DFT results

formula, space group, case, theory, mean binding energy of lithium atoms in the host's interstices [eV], average Li intercalation voltage [V], ΔV/V_0 on Li insertion [%], lithium uptake in atoms per formula unit, energy of the Li-filled structure relative to competing phases [meV/atom]
V5O6, No. 151, element: Li, r²SCAN, 1.22, 1.22, 2.1, 1, 22
Ta2NbO8, P2, element: Li, r²SCAN, 4.02, 4.02, -4.5, 1, 35
niobium(IV) oxide (NbO2), No. 14, element: Li, r²SCAN, 1.04, 1.04, 5.4, 0.5, 146